Computed values

Task: estimate the LDA result for PdPt3Te8 [No. 148].
Answer: volume per atom 23 Å³ per atom

Task: estimate the MACE-MPA-0 (machine-learned potential) result for Ca2Pb2TeS3 [I4/mmm].
Answer: Hill shear modulus 19.84 GPa, Young's modulus E in the Hill approximation 52.51 GPa, highest phonon frequency at q = 0 for the cell used in the calculation 222.0 cm⁻¹, ΔH_mix relative to CaPbTe2 (P4/mmm) and CaPbS2 (P4/mmm) 61.27 meV atom⁻¹, νH 0.323 and polycrystalline P-wave velocity 3.767 km/s